r²SCAN gives palladium at a Σ = 17 (410)[001] symmetrical tilt boundary in an fcc copper bicrystal (1 solute atom per 0.79 nm²) (remark: not checked against measurements) a surface segregation energy from a substitutional site in bulk Cu, solute left at its as-cleaved site (negative if bound) of -0.09 eV.